Computed values

| crystal | symmetry | system | theory | remark | result |
|---|---|---|---|---|---|
| Mn3Ni2 | P4/mmm | - | HSEsol | - | density of states within about 0.2 eV of the Fermi level 0.163 states/eV per atom; spin polarisation near the Fermi level 54.86 %; largest spin moment on one atom 4.087 μB |
| Ba3Mg4La | P4/mmm | - | r2SCAN meta-GGA | - | density of states within about 0.2 eV of the Fermi level 0.855 states/eV per atom |
| Ir8Pt | I4/mmm | (101) face, film 10.4 angstroms in thickness | r2SCAN meta-GGA | - | density of states within about 0.2 eV of the Fermi level 1.143 states/eV per atom |
| Ta5Pt | C2/m | (100) surface, 14.4 Å film | HSE06 hybrid DFT | - | density of states within about 0.2 eV of the Fermi level 0.665 states/eV per atom |
| Y5PdAl4 | P4/mmm | (110) face, film 10.0 angstroms in thickness | HSE06 hybrid DFT | - | density of states within about 0.2 eV of the Fermi level 0.472 states/eV per atom |
| ScAuGa | P63/mmc | (11-20) face, film 6.6 angstroms in thickness | r2SCAN+SOC | doubtful | density of states within about 0.2 eV of the Fermi level 0.741 states/eV per atom |
| Ti3Ir2NiIn2Al | Amm2 | (010) surface, 19.0 Å film | r2SCAN+rVV10 | - | density of states within about 0.2 eV of the Fermi level 0.557 states/eV per atom |
| RuIr2NiAl4 | P4mm | (110) face, film 8.4 angstroms in thickness | SOGGA | - | density of states within about 0.2 eV of the Fermi level 0.490 states/eV per atom |
| MgAu8Ga2 | C2/m | (110) surface, 7.7 Å film | HSE06 hybrid DFT | - | density of states within about 0.2 eV of the Fermi level 0.209 states/eV per atom |
| Mg4Pt2Ag | R-3m | - | HSEsol | - | density of states within about 0.2 eV of the Fermi level 0.309 states/eV per atom |
| LaAg2Al2 | P4/nmm | (100) face, film 13.2 angstroms in thickness | HSEsol | - | density of states within about 0.2 eV of the Fermi level 0.571 states/eV per atom |
| Mg2Sc3Ni2 | Cmmm | (110) face, film 10.8 angstroms in thickness | r2SCAN meta-GGA | - | density of states within about 0.2 eV of the Fermi level 0.829 states/eV per atom; spin polarisation near the Fermi level 15.77 %; largest spin moment on one atom 0.618 μB |
| Mg3Y3AgZn2 | P-62m | - | r2SCAN meta-GGA | - | density of states within about 0.2 eV of the Fermi level 0.758 states/eV per atom |
| PtCu2 | I41/amd | (001) face, film 11.1 angstroms in thickness | r2SCAN+SOC | - | density of states within about 0.2 eV of the Fermi level 0.486 states/eV per atom |
| Sr3YZn4 | P4/mmm | (110) surface, 13.2 Å film | r2SCAN+D3(BJ)-ATM | - | density of states within about 0.2 eV of the Fermi level 0.802 states/eV per atom |
| Mn2Ga3 | P4/m | (110) face, film 8.5 angstroms in thickness | DFT (PBEsol) | doubtful | density of states within about 0.2 eV of the Fermi level 0.725 states/eV per atom; spin polarisation near the Fermi level -20.85 % |
| Zr6AlAs2 | P-62m | (10-10) face, film 12.7 angstroms in thickness | HISS | - | density of states within about 0.2 eV of the Fermi level 0.566 states/eV per atom |
| Mg3AuAg2 | P4/mmm | - | DFT-LDA | - | density of states within about 0.2 eV of the Fermi level 0.290 states/eV per atom |
| AuAgSn2 | P21/m | (001) face, film 21.1 angstroms in thickness | HSE06 hybrid DFT | doubtful | density of states within about 0.2 eV of the Fermi level 0.325 states/eV per atom |
| AuAsTe | C2/m | (100) face, film 11.9 angstroms in thickness | v2-sregTM | doubtful | density of states within about 0.2 eV of the Fermi level 0.411 states/eV per atom |
| HfTiCu3 | P4/nmm | - | TM | - | density of states within about 0.2 eV of the Fermi level 0.503 states/eV per atom |
| ZrNiSi | P63mc | (11-20) face, film 6.0 angstroms in thickness | DFT (PBEsol) | doubtful: the cells may differ in a second way, such as a distortion that only some of them made, so their differences needn't come from the stated change | density of states within about 0.2 eV of the Fermi level 0.934 states/eV per atom |
| orthorhombic LuFeO3 | - | (100) face, film 8.3 angstroms in thickness | DFT (PBEsol) | - | density of states within about 0.2 eV of the Fermi level 0.448 states/eV per atom; spin polarisation near the Fermi level -70.72 % |
| TiNbWAl | P4mm | - | DFT-LDA | - | density of states within about 0.2 eV of the Fermi level 0.572 states/eV per atom; mean Fermi velocity 2.708 10⁵ m/s |
| Bi3S4 | R-3m | sheet, 1-layer-thick film | DFT-LDA | - | density of states within about 0.2 eV of the Fermi level 0.313 states/eV per atom |
| Nb2Ni3Si Laves phase | - | (10-10) face, film 8.3 angstroms in thickness | HSE06 hybrid DFT | - | density of states within about 0.2 eV of the Fermi level 0.709 states/eV per atom |
| Sc6O5 | C2/m | (010) face, film 9.4 angstroms in thickness | DFT (PBEsol) | - | density of states within about 0.2 eV of the Fermi level 0.606 states/eV per atom |
| Ti3SnC | P4/mbm | (100) face, film 8.9 angstroms in thickness | r2SCAN meta-GGA | - | density of states within about 0.2 eV of the Fermi level 0.840 states/eV per atom |
| WSnS4 | Cm | sheet, 2-layer | rVV10 | - | density of states within about 0.2 eV of the Fermi level 0.344 states/eV per atom |
| Mg3NiIn3Ge2 | P-62m | (10-10) face, film 18.8 angstroms in thickness | HSE06 hybrid DFT | - | density of states within about 0.2 eV of the Fermi level 0.245 states/eV per atom |
| Pt3Ag | R-3m | (11-20) surface, 5.5 Å film | DFT (PBEsol) | - | density of states within about 0.2 eV of the Fermi level 1.653 states/eV per atom |
| CoAgAl2 | Fm-3m | - | DFT (PBEsol) | - | density of states within about 0.2 eV of the Fermi level 0.568 states/eV per atom; mean Fermi velocity 5.301 10⁵ m/s; shear modulus (Hill average) 46.95 GPa; Young's modulus (Hill average) 127.4 GPa; elastic constant C11 175.3 GPa; elastic constant C12 134.8 GPa |